WC gives CdAl<sub>13</sub>Co<sub>2</sub> (No. 38) (under biaxial strain of -0.5% in the (001) plane) a computed bandgap of 0.00 eV.